DFT results

1. monoclinic hafnium(IV) oxide, (Al$_{Hf}$ + Al$_{Hf}$) complex, spin magnetic moments of 1 and 0 μB in charge states -1 and -2, respectively, metastable in charge state -1: HISS (remark: one charge is never the lowest (negative U); the host also self-traps holes; such barriers missed their lab check, and real ones can be far lower) hole capture barrier from Marcus theory (initial charge state -2) 0.01 eV